Computed values

crystal & functional & result \\
\hline
arsenic adatom on a free-standing trigonal-prismatic (2H) WSe2 monolayer & r²SCAN+rVV10 & thermodynamically stable charge state with the Fermi level at mid-gap 0.00 e \\
magnesium adatom on a free-standing trigonal-prismatic (2H) MoTe2 monolayer & DFT-HSE06 & thermodynamically stable charge state with the Fermi level at mid-gap 0.00 e; maximum stable defect charge q_max 1 e; most negative stable charge state 0.00 e \\